Simulation summary

According to r2SCAN meta-GGA, monoclinic GaBeCuSe3 (space group Cm, no. 8) has an average volume of copper atoms by Bader partitioning of 15.0 Å³, an average volume of beryllium atoms by Bader partitioning of 2.5 Å³, an average volume of gallium atoms by Bader partitioning of 14.4 Å³ and an average volume of selenium atoms by Bader partitioning of 29.7 Å³.

According to r2SCAN meta-GGA, hexagonal SnAl2Ga3Ba5 (space group P-6m2, no. 187) has an average volume of barium atoms by Bader partitioning of 31.8 Å³, an average volume of gallium atoms by Bader partitioning of 27.0 Å³, an average volume of aluminum atoms by Bader partitioning of 27.9 Å³ and an average volume of tin atoms by Bader partitioning of 63.5 Å³.

According to r2SCAN+U, monoclinic PuTl2O2Cl4 (space group C2/m, no. 12) has an average volume of thallium atoms by Bader partitioning of 31.2 Å³, an average volume of plutonium atoms by Bader partitioning of 15.8 Å³, an average volume of oxygen atoms by Bader partitioning of 17.5 Å³ and an average volume of chlorine atoms by Bader partitioning of 30.3 Å³.

According to r2SCAN meta-GGA, tetragonal Cu2Sc3 (space group P4/mbm, no. 127) has an average volume of scandium atoms by Bader partitioning of 14.2 Å³ and an average volume of copper atoms by Bader partitioning of 26.1 Å³.

According to r2SCAN meta-GGA, rhombohedral Al7S10 (space group R32, no. 155) has an average volume of aluminum atoms by Bader partitioning of 5.6 Å³ and an average volume of sulfur atoms by Bader partitioning of 34.0 Å³.

At the r2SCAN meta-GGA level, LaCo4Sb12 (space group Im-3) shows an average volume of lanthanum atoms by Bader partitioning of 22.8 Å³, an average volume of cobalt atoms by Bader partitioning of 13.7 Å³ and an average volume of antimony atoms by Bader partitioning of 25.8 Å³.

According to r2SCAN meta-GGA, rhombohedral Mg2Sr3 (space group R-3c, no. 167) has an average volume of strontium atoms by Bader partitioning of 30.6 Å³ and an average volume of magnesium atoms by Bader partitioning of 56.8 Å³.

According to r2SCAN+rVV10, triclinic C24H24N2O12 (space group P-1, no. 2) has an average volume of carbon atoms by Bader partitioning of 8.8 Å³, an average volume of hydrogen atoms by Bader partitioning of 3.6 Å³, an average volume of oxygen atoms by Bader partitioning of 16.4 Å³ and an average volume of nitrogen atoms by Bader partitioning of 13.5 Å³.

At the r2SCAN meta-GGA level, tetragonal Cu11Sr (space group I41/amd, no. 141) shows an average volume of strontium atoms by Bader partitioning of 17.0 Å³ and an average volume of copper atoms by Bader partitioning of 13.4 Å³.

According to r2SCAN+rVV10, Ag(NH3)I (space group P21/m) has an average volume of silver atoms by Bader partitioning of 21.9 Å³, an average volume of nitrogen atoms by Bader partitioning of 15.7 Å³, an average volume of hydrogen atoms by Bader partitioning of 4.0 Å³ and an average volume of iodine atoms by Bader partitioning of 42.9 Å³.

According to r2SCAN meta-GGA, YPt2GaAl (space group I-4m2) has an average volume of yttrium atoms by Bader partitioning of 15.3 Å³, an average volume of platinum atoms by Bader partitioning of 28.4 Å³, an average volume of gallium atoms by Bader partitioning of 13.9 Å³ and an average volume of aluminum atoms by Bader partitioning of 6.5 Å³.

According to r2SCAN meta-GGA, Na3PbF7 (space group Cm) has an average volume of sodium atoms by Bader partitioning of 8.5 Å³, an average volume of lead atoms by Bader partitioning of 12.7 Å³ and an average volume of fluorine atoms by Bader partitioning of 15.9 Å³.

At the r2SCAN meta-GGA level, Na7Ga2P5 (space group P21/m) shows an average volume of sodium atoms by Bader partitioning of 9.9 Å³, an average volume of gallium atoms by Bader partitioning of 15.7 Å³ and an average volume of phosphorus atoms by Bader partitioning of 36.5 Å³.

According to r2SCAN meta-GGA, rhombohedral Au15Ag2Ba2 (space group R-3m, no. 166) has an average volume of barium atoms by Bader partitioning of 24.4 Å³, an average volume of silver atoms by Bader partitioning of 17.8 Å³ and an average volume of gold atoms by Bader partitioning of 20.3 Å³.

According to r2SCAN+rVV10, Na2C6O4Br2·4H2O (space group P-1) has an average volume of sodium atoms by Bader partitioning of 8.5 Å³, an average volume of hydrogen atoms by Bader partitioning of 2.0 Å³, an average volume of carbon atoms by Bader partitioning of 8.2 Å³, an average volume of oxygen atoms by Bader partitioning of 17.5 Å³ and an average volume of bromine atoms by Bader partitioning of 31.8 Å³.

According to r2SCAN meta-GGA, monoclinic Zn2Ca3Ge2 (space group C2/m, no. 12) has an average volume of calcium atoms by Bader partitioning of 14.9 Å³, an average volume of zinc atoms by Bader partitioning of 23.7 Å³ and an average volume of germanium atoms by Bader partitioning of 35.3 Å³.

According to r2SCAN meta-GGA, orthorhombic Al3Ir2La (space group Cmcm, no. 63) has an average volume of lanthanum atoms by Bader partitioning of 22.8 Å³, an average volume of iridium atoms by Bader partitioning of 31.1 Å³ and an average volume of aluminum atoms by Bader partitioning of 8.6 Å³.

At the r2SCAN meta-GGA level, Y2SnF8 (space group C2/m) shows an average volume of yttrium atoms by Bader partitioning of 11.6 Å³, an average volume of tin atoms by Bader partitioning of 18.6 Å³ and an average volume of fluorine atoms by Bader partitioning of 13.0 Å³.

According to r2SCAN+rVV10, rhombohedral Tl4K3RbCl8 (space group R-3m, no. 166) has an average volume of rubidium atoms by Bader partitioning of 27.2 Å³, an average volume of potassium atoms by Bader partitioning of 21.4 Å³, an average volume of thallium atoms by Bader partitioning of 32.8 Å³ and an average volume of chlorine atoms by Bader partitioning of 36.0 Å³.

According to r2SCAN meta-GGA, wurtz-stannite HgCu2SiSe4 has an average volume of copper atoms by Bader partitioning of 15.3 Å³, an average volume of mercury atoms by Bader partitioning of 25.7 Å³, an average volume of silicon atoms by Bader partitioning of 9.4 Å³ and an average volume of selenium atoms by Bader partitioning of 28.7 Å³.

According to r2SCAN meta-GGA, orthorhombic Au2CuSr6 (space group Pnnm, no. 58) has an average volume of strontium atoms by Bader partitioning of 32.5 Å³, an average volume of copper atoms by Bader partitioning of 54.8 Å³ and an average volume of gold atoms by Bader partitioning of 61.3 Å³.

According to r2SCAN meta-GGA, orthorhombic Ni2Er7Te2 (space group Imm2, no. 44) has an average volume of erbium atoms by Bader partitioning of 20.7 Å³, an average volume of nickel atoms by Bader partitioning of 29.8 Å³ and an average volume of tellurium atoms by Bader partitioning of 37.1 Å³.

According to r2SCAN meta-GGA, Ba2EuAlO5 (space group P21) has an average volume of barium atoms by Bader partitioning of 24.1 Å³, an average volume of europium atoms by Bader partitioning of 14.8 Å³, an average volume of aluminum atoms by Bader partitioning of 3.6 Å³ and an average volume of oxygen atoms by Bader partitioning of 16.1 Å³.

At the r2SCAN meta-GGA level, tetragonal BiCu4SrP2 (space group P4/mmm, no. 123) shows an average volume of strontium atoms by Bader partitioning of 18.1 Å³, an average volume of copper atoms by Bader partitioning of 14.3 Å³, an average volume of bismuth atoms by Bader partitioning of 28.3 Å³ and an average volume of phosphorus atoms by Bader partitioning of 22.0 Å³.

According to r2SCAN+U, trigonal PuScKBr6 (space group P-31c, no. 163) has an average volume of potassium atoms by Bader partitioning of 23.1 Å³, an average volume of scandium atoms by Bader partitioning of 10.9 Å³, an average volume of plutonium atoms by Bader partitioning of 24.4 Å³ and an average volume of bromine atoms by Bader partitioning of 42.9 Å³.

At the r2SCAN meta-GGA level, MgRuAl4 (space group Pmma) shows an average volume of magnesium atoms by Bader partitioning of 6.4 Å³, an average volume of ruthenium atoms by Bader partitioning of 34.2 Å³ and an average volume of aluminum atoms by Bader partitioning of 14.3 Å³.

At the r2SCAN meta-GGA level, monoclinic YCeLa2N4 (space group P2/m, no. 10) shows an average volume of lanthanum atoms by Bader partitioning of 19.8 Å³, an average volume of cerium atoms by Bader partitioning of 17.3 Å³, an average volume of yttrium atoms by Bader partitioning of 13.7 Å³ and an average volume of nitrogen atoms by Bader partitioning of 15.9 Å³.

According to r2SCAN meta-GGA, cubic AgNi4Hf (space group F-43m, no. 216) has an average volume of hafnium atoms by Bader partitioning of 12.7 Å³, an average volume of nickel atoms by Bader partitioning of 12.1 Å³ and an average volume of silver atoms by Bader partitioning of 16.1 Å³.

According to r2SCAN meta-GGA, orthorhombic Zn2Rh (space group Fddd, no. 70) has an average volume of rhodium atoms by Bader partitioning of 17.3 Å³ and an average volume of zinc atoms by Bader partitioning of 11.7 Å³.

At the r2SCAN meta-GGA level, Ba5Pd2Au (space group I4/mcm) shows an average volume of barium atoms by Bader partitioning of 33.9 Å³, an average volume of palladium atoms by Bader partitioning of 35.0 Å³ and an average volume of gold atoms by Bader partitioning of 50.0 Å³.

At the r2SCAN meta-GGA level, monoclinic Bi2CaO4 (space group Cm, no. 8) shows an average volume of calcium atoms by Bader partitioning of 12.5 Å³, an average volume of bismuth atoms by Bader partitioning of 20.6 Å³ and an average volume of oxygen atoms by Bader partitioning of 16.6 Å³.

At the r2SCAN+rVV10 level, triclinic C24H38Si2 (space group P-1, no. 2) shows an average volume of silicon atoms by Bader partitioning of 4.7 Å³, an average volume of carbon atoms by Bader partitioning of 10.9 Å³ and an average volume of hydrogen atoms by Bader partitioning of 6.8 Å³.